Computed values

| Crystal | System | Theory | Remark | Result |
|---|---|---|---|---|
| SiO2(101) surface (α-cristobalite) bearing 4.9 OH/nm² as single silanols | reaction O-H* + O-AlCl2* → (O)2AlCl* + HCl (later ligand exchange; following O-H* + AlCl3 → O-AlCl2* + HCl; the grafted Al is bonded to one O and one OH of the surface), periodic surface cell, 1.63 nm² | ωB97M-V//r2SCAN+rVV10 with a CCSD(T) cluster correction | r2SCAN+rVV10 missed its lab check on barriers; a lower path may exist | activation energy barrier (E_a) 1.32 eV; reverse reaction barrier relative to the adsorbed product state 0.11 eV; overall barrier height, largest energy difference between any state and a later, higher one, counting desorption 1.38 eV |
| glassy Ta2O5 | reaction Ta-O + HF → Ta-F + H-O of one molecule with one Ta-O bond, bond with the minimum transition-state energy among those sampled | r2SCAN on r2SCAN+rVV10 geometries | barely checked against measurements; a learned potential made the glass; probably about 0.2 eV too low, to judge by coupled cluster on molecules; the search is unsure in glasses with a metal; the molecule may have easier ways to react; the attacked bond doesn't fully break; includes the molecule's move from another atom, where it may react more easily | transition-state energy above the molecule's lowest state beside the bond 0.02 eV |
| bare (110) face of tungsten | reaction C3H9Si* + H2O → C3H10OSi + H* at a full inhibitor layer of chlorotrimethylsilane (bound by SiMe3Cl → SiC3H9* + Cl*; 2.0 per nm²), simulation cell cross-section 1.48 nm² | r2SCAN+rVV10 | this method missed its lab check on layers' densities and losses; a higher saddle may lie on the way; includes a rearrangement of the surface | activation energy from the adsorbed state 0.66 eV |
| Cl-covered Si(001)-2×1, strained by +1.5% in its plane | reaction SiCl2(g) + Cl* → SiCl3* (insertion in a surface bond) at a surface Si atom, 2.44 nm² cell | rev-vdW-DF2//r2SCAN+rVV10 | not checked against measurements | activation barrier relative to the adsorbed state 0.33 eV; apparent activation energy (TS relative to the separated reactants) 0.08 eV; activation energy of the reverse reaction 1.48 eV; energetic span δE, max(E_j − E_i) with state j after state i 0.33 eV |
| otherwise adsorbate-free Ge(001)-(2×1) | reaction GeH3* → GeH2* + H* (decomposition of an adsorbed fragment; the group's H moves to a surface Ge atom that is bonded to its site, and its Ge atom bonds to a surface Ge atom that is bonded to its site) at neighbouring atoms of two dimers in one row (Ge-GeH3 and Ge-H), periodic surface cell, 2.56 nm² | RPBE//r2SCAN+rVV10 | r2SCAN+rVV10 missed its lab check on barriers; a state with two lone dangling bonds may have a lower, spin-polarized form | activation energy barrier (E_a) 0.60 eV; activation energy of the reverse reaction 0.24 eV |
| β-Si3N4(0001) with 6.0 OH and 6.0 NH per nm² | etch step (*N)2(*NH)SiF + HF(g) + NH3(g) → (*N)(*NH)SiF2 + *NH + NH3(g) (HF breaking the Si-N back bond (to *N), with NH3 as the proton's relay), 1.50 nm² cell | r2SCAN+rVV10 | this method missed its lab check on barriers; the surface is metastable, as it has a lower form | activation barrier relative to the adsorbed reactants 1.04 eV; E(TS) − E(separated reactants) -0.37 eV; activation energy of the reverse reaction starting from the adsorbed products 0.20 eV |
| amorphous MoO3 slab with a surface OH density of 4.1 per nm², modeling the native oxide on molybdenum | reaction O-H* + HfCp2Me2 → O-Hf(C5H5)2Me* + CH4 (HfCp2Me2 = bis(cyclopentadienyl)dimethylhafnium), simulation cell cross-section 1.46 nm² | optB88-vdW//r2SCAN+rVV10 | r2SCAN+rVV10 missed its lab check on barriers; from a constrained structure, not a true saddle; one patch of a glass that a learned potential made | activation energy from the adsorbed state 0.63 eV; apparent barrier (transition state vs. separated reactants) -0.39 eV |
| Si0.5Ge0.5(100)-(2×1), with one H on each dimer atom | etch step (*Ge)GeF3 + HF(g) + H2O(g) → *GeH + GeF4(g) + H2O(g) (HF breaking the last Ge-Ge back bond, with H2O as the proton's relay; once the site has reacted with 2 HF), 1.22 nm² cell | HSE06-D3(BJ)//r2SCAN+rVV10 | r2SCAN+rVV10 missed its lab check on barriers; one random arrangement of the alloy | activation barrier relative to the adsorbed state 2.28 eV; energy of the transition state relative to the isolated reactants 1.39 eV; activation energy of the reverse reaction, measured from the adsorbed products 0.93 eV |